DFT results

An O atom (bonded to 2 In, 1 Ga and 1 Zn at 1.83 to 2.36 Å) in InGaZnO4 (amorphous, low density, 5.24 g/cm³) (undefected host, quenched structure no. 3) was studied in r2SCAN with semicore states (remark: such values missed their lab check; a learned potential made the glass), where its electric quadrupole coupling constant C_Q of the O-17 nucleus equals -2.53 MHz.